{"formula": "c-indium sesquioxide", "case": "Mg_In-Sn_In complex, charge +1, spin 1/2, on the In site with 6 O at a mean 2.18 Å and the In site with 6 O at a mean 2.19 Å, about C1 symmetry, nucleus: In with 5 O at 2.09 to 2.19 Å, 2.6 Å from the atom with the most spin", "xc": "PBEsol on HSE06 geometries", "quadrupole coupling eQVzz/h of ¹¹⁵In [MHz]": -115, "net spin on the atom (in its Voronoi cell) [electrons]": 0.000}